First-principles data

At the DFT-r2SCAN level, monoclinic CaPb$_{2}$UO$_{6}$ [P2$_{1}$/c, #14] shows a highest LO frequency of the IR-active modes of 649 cm⁻¹.
According to DFT-r2SCAN, monoclinic LuBiO$_{4}$ [P2/c, #13] has a highest LO frequency of the IR-active modes of 628 cm⁻¹.
At the r²SCAN and r²SCAN+rVV10 level, C2H6SeSCl2 [P21] shows a highest LO frequency of the IR-active modes of 3165 cm⁻¹.
According to DFT-r2SCAN, NaBa3SbO6 [R-3c] has a highest LO frequency of the IR-active modes of 604 cm⁻¹.